pair of neutral Te and Cs atoms in vacuum, lowest state found, referenced to the free atoms; scalar-relativistic r²SCAN (remark: not checked against measurements); interaction energy (0.35 Å apart) 10180.8 eV; interaction energy (0.4 Å apart) 7124.2 eV; interaction energy (0.45 Å apart) 5111.0 eV; interaction energy (0.5 Å apart) 3764.9 eV; interaction energy (0.6 Å apart) 2089.4 eV; interaction energy (0.7 Å apart) 1256.2 eV